formula  space group  method  refractive index at long wavelengths  electronic permittivity  refractive index at 589 nm  birefringence at long wavelengths  birefringence at 589 nm  Abbe number
Ra4ScWReO12  R3m  r2SCAN shifted to the HSE06 gap  2.19  4.81  2.28  0.055  0.056  18